Within HSE06, SrInO<sub>6</sub>I (P312) is found to have a computed energy gap of 4.21 eV.
Sc<sub>3</sub>GaAlN<sub>5</sub> (R3m) (uniaxial strain ∥ [0001]: -1.5%) was studied in HSE06, where its computed energy gap equals 3.60 eV.
Within HSE06, MgBeZn<sub>2</sub>O<sub>4</sub> (I-42m) is found to have a computed energy gap of 3.96 eV.
Within HSE06, Nb<sub>3</sub>Au<sub>2</sub> (I4/mmm) (uniaxially strained by +3% along [100], zero transverse strain) is found to have a computed energy gap of 0.00 eV.
In<sub>4</sub>AlPAs<sub>4</sub> (Imm2) (pressure: 4.5 GPa) was studied in PBEsol, where its computed energy gap equals 0.51 eV.
Hf<sub>4</sub>AsGaN<sub>2</sub> (P-6m2) was studied in HISS+SOC, where its computed energy gap equals 0.00 eV.
YPb<sub>2</sub> (Cmcm) (+1.5% equibiaxial strain in (100)) was studied in HSEsol+SOC, where its computed energy gap equals 0.00 eV.
ScZr3N4 (Pm-3m) was studied in PBEsol+SOC, where its computed energy gap equals 0.00 eV.